Within Boltzmann transport at a constant relaxation time (r²SCAN's bands fitted to HSE06's, with spin-orbit coupling), cubic double perovskite MoCaBa₂O₆ (temperature: 600, bands: hse06, doping: 21) is found to have a Seebeck coefficient with 10²¹ holes per cm³ at 600 K from the bands alone of 230 μV/K, a conductivity mass with 10²¹ holes per cm³ at 600 K of 2.59 mₑ, a complexity factor with 10²¹ holes per cm³ at 600 K of 3.7, a peak power factor with holes at 600 K for 10 fs of 57.5 μW/(cm K²), a peak power factor with holes at 600 K for 10 fs along the best axis of 57.5 μW/(cm K²) and a ratio of the best axis's peak power factor with holes at 600 K to the worst axis's at that doping of 1.0.

Tl₂SiCl₆ [Fm3̄m] (temperature: 600, doping: 21) was studied in a constant relaxation time in r²SCAN, where its Seebeck coefficient with 10²¹ holes per cm³ at 600 K from the bands alone equals 125 μV/K.

NbKN₂ [R3̄m] (temperature: 600, bands: hse06, doping: 21) was studied in Boltzmann transport at a constant relaxation time (r²SCAN's bands fitted to HSE06's, with spin-orbit coupling), where its Seebeck coefficient with 10²¹ holes per cm³ at 600 K from the bands alone equals 94 μV/K, its conductivity mass with 10²¹ holes per cm³ at 600 K equals 0.59 mₑ, its complexity factor with 10²¹ holes per cm³ at 600 K equals 4.8, its peak power factor with holes at 600 K for 10 fs equals 38.4 μW/(cm K²), its peak power factor with holes at 600 K for 10 fs along the best axis equals 53.4 μW/(cm K²) and its ratio of the best axis's peak power factor with holes at 600 K to the worst axis's at that doping equals 4.7.

CaSiH₆ [R3̄m] (temperature: 600, doping: 21) was studied in a constant relaxation time in r²SCAN with spin-orbit coupling, where its Seebeck coefficient with 10²¹ holes per cm³ at 600 K from the bands alone equals 148 μV/K.

Within a constant relaxation time in r²SCAN with spin-orbit coupling, copper(I) chloride [P3̄m1] (temperature: 600, doping: 21) is found to have a Seebeck coefficient with 10²¹ holes per cm³ at 600 K from the bands alone of 298 μV/K.

SnSrH₆ [R3̄m] (temperature: 600, doping: 21) was studied in a constant relaxation time in r²SCAN with spin-orbit coupling, where its Seebeck coefficient with 10²¹ holes per cm³ at 600 K from the bands alone equals 185 μV/K.